Computed values

- Fe5Al4Si (P4/mmm): TM (remark: doubtful: it includes the strain energy of another functional's geometry) E_form -0.39 eV atom⁻¹
- Ta2NbSi2 (P4/mbm): rMS-RPBEl E_form -0.55 eV atom⁻¹
- LaTaN2O (Pmc2_1): WC E_form -2.09 eV atom⁻¹
- Zn4Hf3SnO12 (P-1): MACE-MPA-0 (machine-learned potential) E_form -2.47 eV atom⁻¹
- ZrZnInAl (Pmmm): optB88-vdW E_form -0.34 eV atom⁻¹
- Au3CuCl4 (I-42m): GGA-PBEsol E_form 0.04 eV atom⁻¹
- Pd5Sn (C2/m): r²SCAN-L E_form -0.34 eV atom⁻¹
- AuGaS2 (R-3m): MACE-MPA-0 (machine-learned potential) E_form -0.38 eV atom⁻¹
- Cu2TeI5Br (P1): rVV10 E_form -0.47 eV atom⁻¹
- Ti2TaMoNb2C6 (C2): rMS-RPBEl E_form -0.62 eV atom⁻¹
- CaMg2Pt3 (P4/mmm): WC (remark: doubtful: it includes the strain energy of another functional's geometry) E_form -0.79 eV atom⁻¹
- Hg6ZnS2Se5 (R3m): r²SCAN E_form -0.31 eV atom⁻¹